1. SrZnSi in P63/mmc: DFT-LDA volume 22 Å³ per atom
2. Mg3Ni5Pt in R-3m: r2SCAN meta-GGA volume 13 Å³ per atom
3. Cs2GeTeSe2 in C2/m: r2SCAN+rVV10 volume 39 Å³ per atom
4. Bi7Ni4AsO24 in P2/c: HSE06 hybrid DFT volume 12 Å³ per atom